{"compound": "rutile tin dioxide", "system": "Zn on the Sn site, charge -1, spin 1/2, about Cs symmetry, nucleus: Sn with 6 O at 2.02 to 2.09 Å, 4.82 Å from the atom with the most spin, mean of 2 alike", "method": "HSE06 hybrid DFT", "remark": "the isotropic part lacks core polarization", "isotropic ¹¹⁹Sn hyperfine coupling a [MHz]": 13.2, "axial ¹¹⁹Sn hyperfine coupling b (A∥ = a + 2b) [MHz]": -0.84}